When near-interfacial oxygen vacancy in the HfSiO4/Si(001) system (2.7 Å into the amorphous HfSiO4 from interface 1, the upper (001) face of Si against HfSiO4, total charge 0, reaction: the O vacancy + H2 → 2 H on its cations) is calculated with RPBE (remark: one path at one site in one model; the end differs between HSE06 and r2SCAN; not checked against measurements), the relative energy of the final state (zero: separated neutral site and H2 gas molecule) is 0.23 eV.

When an aluminum-on-silicon substitution paired with an aluminum-on-silicon substitution (Al_Si–Al_Si) in zircon-type HfSiO4 (charge -1, spin 1/2, about Cs symmetry, nucleus: Al with 4 O at 1.72 to 1.73 Å, part of the defect, 3.29 Å from the atom with the most spin) is calculated with r2SCAN on HSE06 geometries (remark: this charge is never the stable one), the ²⁷Al quadrupolar coupling constant is -9.24 MHz and the local spin population from Voronoi analysis is -0.002 electrons.

When 3-atom iron cluster on the (110) surface of tantalum (energetically best arrangement flat on the substrate) is calculated with r2SCAN+rVV10, the minimum intra-cluster Fe-Fe bond length is 2.50 Å, the min. distance to a surface tantalum atom is 2.42 Å, the net atomic charge summed over the cluster, Bader method is -0.86 e, the μ_spin(cluster), Hirshfeld is 8.4 μB and the metal–support adhesion energy of the whole cluster, with the free cluster held in its adsorbed shape (positive if bound) is 9.84 eV.

We ran binary-encounter-Bethe (BEB) theory on Hartree-Fock orbitals with an ωB97M-V threshold on gaseous InMe(OMe) (name: methoxo(methyl)indium) (remark: this method missed its lab check) and found that its peak total electron-impact ionisation cross-section is 11.6 Å².

When H_i near the Si3N4/GaN(1-100) interface (depth 0.0 Å in GaN from interface 2, N-bonded (1) at charge +1, Si-bonded (1) at charge -1) is calculated with HSE06 (remark: one site in one model; a metastable level; the defect moves or rebonds away from this site; the H stays a proton, with its electrons on the stack's own atoms; its depth differs with its charge; this method missed its lab check; includes rebonding), the Franck–Condon (vertical) charge transition level, -1 → 0, above the GaN valence band edge is 0.97 eV, the energy gained by relaxing the defect in charge state 0 from the geometry of charge state -1 is 1.89 eV and the ΔQ between the relaxed geometries of charge states 0 and -1 is 8.9 amu^½ Å.

When Re on Si's site in ZrSi2 in Cmcm (the lowest of the inequivalent sites) is calculated with PBEsol on r2SCAN geometries (remark: not checked against measurements), the solution energy of Re relative to bulk Re and bulk Si is 2.44 eV.

When the band of the O-C stretch of CH3 bonded to O (2 modes per cell) at the reacting site after the step O-H* + Si(nPr)(OMe)3 → O-Si(nPr)(OMe)2* + MeOH on α-cristobalite SiO2(101) with 4.9 single silanols per nm² (1.6 nm² cell) is calculated with rev-vdW-DF2 (remark: the product may have lower forms), the d_avg of the bonds involved in the stretching mode is 1.440 Å.

We ran harmonic transition-state theory on rev-vdW-DF2 on the elementary step SiH2Cl2* → SiH2Cl* + Cl* on the Cl-precovered (8.7 per nm²) Si-terminated NiSi2(111) surface (1.15 nm² of surface per periodic cell) (remark: this method missed its lab check on clean surfaces' barriers; the surface itself rearranges; the barrier may be too high, as the path starts above the reactants' lowest state; the layer rearranges into a higher form than its reference, and a lower one may exist) and found that its log10 k_fwd (s⁻¹) at 200 °C is -21.1, its log10 k_fwd (s⁻¹) at 300 °C is -15.5 and its log10 k_fwd (s⁻¹) at 400 °C is -11.5.

We ran CCSD(T)//ωB97X-D3(BJ) on the vapor-phase oxidative addition (OA) step Rh(CH2CHCH2)(CO)2 + SiH4 → RhH(CH2CHCH2)(SiH3)(CO)2 (remark: the same calculation in ωB97M-V missed its lab check on activation energies; a lower saddle may exist; part of the path wasn't followed, so the barrier may be higher; its basis overbinds saddles with such heavy atoms, so the barrier is probably too low) and found that its activation enthalpy ΔH‡ at 298 K relative to separated reactants (singlet pathway) is 4.5 kJ/mol.

When cyclo[C(CHCH3)CHCHCHCH]_ad + O_ad → cyclo[C(CHCH2)CHCHCHCH]_ad + OH_ad on the (100) surface of Rh is calculated with optB88-vdW//rev-vdW-DF2 (remark: not checked against measurements), the reaction energy at infinite separation of the adsorbed species is -0.32 eV.

We ran DD-PBE0 on F on O's site in amorphous In-Ga-Zn oxide (In:Ga:Zn = 10:1:1) (at an O site originally bonded to In at 2.01 Å, In at 2.12 Å, In at 2.14 Å) (remark: a learned potential made the glass; not checked against measurements; one site in one model) and found that its Fermi level, counted upwards from the conduction band minimum, at which the ion takes two electrons and parts into a neutral O vacancy and a distant ion (charge +1) is 0.28 eV.

We ran harmonic transition-state theory on optB88-vdW//rev-vdW-DF2 on the dissociation of adsorbed SiH2Cl2 into adsorbed SiHCl2 and H on PF3-precovered Ni/Si-terminated NiSi(111) (2.6 PF3/nm²) (1.16 nm² of surface per periodic cell) (remark: the same calculation in rev-vdW-DF2 missed its lab check on clean surfaces' barriers; the barrier may be too high, as the path starts above the reactants' lowest state; the layer rearranges into a higher form than its reference, and a lower one may exist) and found that its log10 k_fwd (s⁻¹) at 200 °C is 4.2, its log10 k_fwd (s⁻¹) at 300 °C is 5.6, its log10 k_fwd (s⁻¹) at 400 °C is 6.6, its log10(k_rev/s⁻¹) at 300 °C, per site at unit coverages is -4.7 and its log10 of the unblocked reaction probability per gas-surface encounter at 300 °C (no blocking by the layer) is -6.6.

When an O atom (bonded to 2 In and 2 Zn; 3.65 Å from the defect) at interstitial H (charge -1; as H on metal; nearest metals Zn at 1.7 Å, Zn at 1.9 Å, In at 2.3 Å, Zn at 2.5 Å and Zn at 3.1 Å) in amorphous 5:1:6 indium-gallium-zinc oxide is calculated with r²SCAN (remark: such values missed their lab check; a learned potential made the glass; usually not the lowest form at this charge; includes a lasting rearrangement of the glass), the ¹⁷O quadrupolar coupling constant C_Q is -2.34 MHz and the EFG tensor asymmetry is 0.55.

When As migration by the interstitial mechanism in Si2N2O in Cmc21 (path: the lowest for long-range travel along one line, charge +1) is calculated with HSE06 (remark: a change of spin could lower the barrier; a rival form or path lies close; not checked against measurements), the pressure derivative of the migration barrier, dE_m/dP is -0.2 Å3, the biaxial strain sensitivity of the activation energy for migration, (001) plane, tension positive is -52 meV/% and the dE_m/dε (uniaxial stress ∥ [100], tensile ε > 0) is -44 meV/%.

We ran r²SCAN on a magnesium-on-indium substitution paired with a silicon-on-indium substitution (Mg_In–Si_In) in zinc-blende InP in F-43m (charge 0, Cs symmetry, local vibrational mode: the 9th highest of 12 found about its light atoms, in a phonon gap) (remark: further local modes may be missing) and found that its kinetic energy fraction of the mode localized on a P neighbor at 2.54 Å from the defect Mg is 0.03 and its tilt of the defect Si atom's oscillation direction away from ⟨100⟩ is 18 deg.

We ran HISS on a nitrogen-on-oxygen substitution (N_O) in c-In2O3 (spin magnetic moments of 0 and 1 μB in charge states +1 and 0, respectively) (remark: one charge is never the lowest (negative U); a lower electronic state was found; one vibration describes it poorly; such barriers missed their lab check, and real ones can be far lower) and found that its ΔEb for electron capture, q = +1 (classical, from potential energy curves along the configuration coordinate) is 0.61 eV.

When the reaction Ge-O + HBr → Ge-Br + H-O of one molecule with one Ge-O bond in amorphous GeO2 (at one 1.75 Å bond picked for a low transition state, with the attacked Ge bonded to 4 O, and the leaving O to 2 Ge at an angle of 127° to the bond) is calculated with transition-state theory on r2SCAN+rVV10 (remark: not checked against measurements; a learned potential made the glass; the highest of 2 saddles; no tunnelling or back reaction), the log10 prefactor (s⁻¹, incl. ZPE term, 25 °C) is 12.3, the decadic logarithm of the rate coefficient in s⁻¹ for a molecule in the site neighbouring the bond at 400 °C is 8.6, the log10 of the rate in s⁻¹, normalized per bond, at the equilibrium gas loading for 1 bar and 400 °C is 5.3, the log10 prefactor (s⁻¹, incl. ZPE term, 400 °C) is 12.0, the decadic logarithm of the rate coefficient in s⁻¹ for a molecule in the site neighbouring the bond at 900 °C is 9.9 and the log10 of the rate in s⁻¹, normalized per bond, at the equilibrium gas loading for 1 bar and 900 °C is 5.4.

When an O atom (bonded to 3 In and 1 Zn at 2.00 to 2.18 Å) in amorphous In-Ga-Zn oxide (In:Ga:Zn = 4:1:1) (defect-free, quenched sample 5) is calculated with r2SCAN with semicore states (remark: such values missed their lab check; a learned potential made the glass), the ¹⁷O quadrupolar coupling constant C_Q is 1.60 MHz.

We ran detailed balance with unit sticking on r2SCAN+rVV10//rev-vdW-DF2 on CHCNH2 adsorbed on Al/Cu-terminated η2-CuAl(001) (axes b < c < a) (remark: the same calculation in rev-vdW-DF2 missed its lab check on binding energies) and found that its log10 of the desorption rate constant in s⁻¹ at 200 °C is -9.4, its log10 of the desorption rate constant in s⁻¹ at 300 °C is -4.6 and its log10 of the desorption rate constant in s⁻¹ at 400 °C is -1.2.

We ran binary-encounter-Bethe (BEB) theory on G0W0 levels//ωB97X-D3(BJ) on gaseous Co(NMe2) (name: (dimethylamido)cobalt) (remark: not checked against measurements; a ground state's spin is unsure; spin-contaminated) and found that its total cross section for ionization by electron impact at 8 eV is 0.166 Å², its total cross section for ionization by electron impact at 10 eV is 0.826 Å², its total cross section for ionization by electron impact at 12 eV is 1.59 Å², its total cross section for ionization by electron impact at 15 eV is 3.03 Å², its total cross section for ionization by electron impact at 20 eV is 5.84 Å² and its total cross section for ionization by electron impact at 30 eV is 9.72 Å².

When the RC for the gas-phase protolysis Sc(N(CH3)2)3 + N2H4 → Sc(N(CH3)2)2(NH2NH) + HN(CH3)2 (singlet state) is calculated with ωB97M-V//ωB97X-D3(BJ) (remark: not checked against measurements), the H − H(separated reactants) at 298 K is -113.3 kJ/mol.

When an ordered monolayer of the phosphonic acid C11H25O4P (R-PO(OH)2 → RPO3H* + ½ H2, R = 11-hydroxyundecyl) on bare TiN(100) is calculated with BEEF-vdW on rev-vdW-DF2 geometries (remark: not checked against measurements; a small difference, which magnifies errors), the energy change per molecule added on taking the packing density from 3.20 to 3.74 per nm² (negative if energy is released) is -3.4 eV and the energy change per molecule added on taking the packing density from 3.74 to 4.48 per nm² (negative if energy is released) is -3.5 eV.

We ran LAK on r2SCAN geometries on an H atom (neighbours Ga at 1.62 Å (which has 3 O), Zn at 1.82 Å (3 O); nearest O at 2.81 and 2.84 Å) at an O vacancy holding one H (charge 0; as H on metal; the missing O was bonded to 1 Ga and 3 Zn; nearest metals Ga at 1.7 Å, Zn at 2.0 Å, Zn at 2.8 Å, Zn at 3.1 Å and Ga at 3.5 Å) in Ga-Zn-O in the amorphous phase (Ga:Zn at. ratio 1:2) (remark: not checked against measurements; a learned potential made the glass; the structure isn't a minimum in HSE06; it may ionize in a larger cell; this form is never the stable one in HSE06) and found that its ¹H isotropic hyperfine parameter a is 4.8 MHz, its weakest principal hyperfine coupling to the hydrogen-1 nucleus is 3.7 MHz, its ¹H HFCC (intermediate-magnitude principal component) is 3.8 MHz and its largest-magnitude principal value of the ¹H hyperfine tensor is 6.9 MHz.

We ran r²SCAN on an interstitial O2 molecule in amorphous Ga-Zn oxide (Ga:Zn = 5:1) (at a site beside a void where it rests at charge 0 as a triplet O2 molecule, with O bonded to no metal, and O bonded to no metal, Fermi level at the conduction band minimum, against O2 gas) (remark: a learned potential made the glass; not checked against measurements, and a related check on crystals missed; without dispersion; one site in one model) and found that its defect formation energy, q = 0 is 0.74 eV, its defect formation energy, q = -1 is -0.17 eV and its defect formation energy, q = -2 is -0.78 eV.